DFT results

Compound & System & Functional & Remark & Shortest Y–O bond length [Å] & d$_{max}$(Y–O) [Å] & Length of the shortest yttrium–oxygen bond to the adsorbate [Å] & Longest Y–O bond length to the adsorbate [Å] \\
\hline
bare bixbyite Y2O3(111) & surface Y atom (bonded to 5 O, and to 2 O of the adsorbate; 1.1 Å below the adsorbate-free surface's top heavy atom) beside reacted hexafluoroacetylacetone (enol) (split into C5HF6O2 (on Y) and H (on O)), coverage 0.52 per nm² & r²SCAN+rVV10 & other products may be lower & 2.22 & 2.34 & 2.46 & 2.55 \\